Calculated properties

| Formula | System | Functional | Remark | Result |
|---|---|---|---|---|
| unpassivated θ-TaN(0001), Ta-terminated | ordered monolayer of the phosphonic acid C6H7O3P (R-PO(OH)2 → RPO3H* + ½ H2, R = phenyl) | optB88-vdW on rev-vdW-DF2 geometries | this kind of calculation missed its lab check; at one density or more, a packing with broken molecules is lower, so the layer may not last; at one density or more, not every molecule is bonded to the surface; at one density or more, a ring has leant over, and binds through its carbons; at one density or more, a proton has passed between the heads, so the equation gives their average form; at one density or more, a packing that reacted further is lower, so the layer may not last | SAM packing density with the lowest energy per adsorbate (3.36 vs 3.84 vs 4.48) 3.84 molecules/nm² |
| O(ads) on Ru(0001) with an existing CH2CHCH2 coverage of 2.9 nm⁻² | supercell area of 1.02 nm² | rev-vdW-DF2 | - | net adsorbate charge (Bader partitioning of the electron density) -0.89 e; adsorption-induced work function change 0.16 eV; highest unscaled harmonic adsorbate frequency ω_max 452 1/cm |
| gas-phase dissociation Se(NH2)(OtBu) → Se(OtBu) + NH2 | - | ωB97M-V//ωB97X-D3(BJ) | not checked against measurements | bond dissociation energy at 0 K 2.54 eV |
| hydroxylated (101) face of α-cristobalite SiO2 with 4.9 OH nm⁻² present as single silanols | band of the Si-O stretch of OH bonded to Hf and Si (one mode per cell) at the reacting site after the step O-H* + Hf(NEt2)4 → O-Hf(NEt2)3* + HNEt2, 1.6 nm² surface cell | rev-vdW-DF2 | the product may have lower forms | average length of the stretching bonds 1.662 angstrom |
| the reaction CH3CH* → CH3* + CH* on Rh(100) | - | rev-vdW-DF2 | not checked against measurements | energy of reaction with all species adsorbed separately -0.47 eV |
| Ruddlesden-Popper Sr5Ti4O13 with 1 Al for Ti and 1 Nb for Ti in 2 formula units | lowest arrangement found, stress-free, space group C2 | HSE06 on r²SCAN+rVV10 geometries | not checked against measurements | calculated energy gap 3.40 eV |
| shorted metal-ferroelectric-metal structure of Pca2_1 Hf0.5Zr0.5O2(111) with Ru(0001) as top and bottom electrodes | 6 cation planes thick, ordered alloy, hcp Ru strained to fit the film, abrupt single-domain model, polarization counted from cubic fluorite, with Ge in place of all the outermost cations at its top interface, polarized away from the top interface | PBEsol on r²SCAN+rVV10 geometries | not checked against measurements | shift in the top-electrode electron injection barrier, referenced to the stoichiometric interface 0.58 eV |
| TiI4* → TiI3* + I* on the Si-terminated C54 TiSi2(111) surface with 5.9 I/nm² preadsorbed | supercell area of 1.36 nm² | harmonic transition-state theory on optB88-vdW//rev-vdW-DF2 | the same calculation in rev-vdW-DF2 missed its lab check on clean surfaces' barriers; the layer has a lower arrangement that the search missed; the surface itself rearranges; only an estimate, as no saddle converged; may be too fast, as any rise to the separated fragments isn't counted | log10 of the rate constant of the forward reaction in s⁻¹ at 200 °C -19.0; log10 of the rate constant of the forward reaction in s⁻¹ at 300 °C -13.6; log10 of the rate constant of the forward reaction in s⁻¹ at 400 °C -9.9; log10 of the unblocked reaction probability per gas-surface encounter at 300 °C (no blocking by the layer) -24.4 |